Simulation summary

adsorbate-free TiN(100) versus a-Si3N4 with coverages of 4.3 NH2 nm⁻² and 4.3 NH nm⁻², initial uptake of hydridodimethylaluminium with no inhibitor, precursor at 10 Pa by transition-state theory on rev-vdW-DF2//r²SCAN+rVV10 (no better than guessing on published processes) (remark: this method missed its lab check on sticking probabilities; first steps on ideal surfaces, not a film's selectivity; one patch of a glass that a learned potential made; the limits are for a further step that takes 1 s or no time; the slab has a lower form; this approach missed its lab check on selectivity; uptake on Si3N4 may be too high; uptake on TiN(100) may be too high) => lower limit of log10 of the uptake rate on TiN(100) over that on Si3N4 (350 °C) -3.3, upper limit of log10 of the uptake rate on TiN(100) over that on Si3N4 (350 °C) 0.0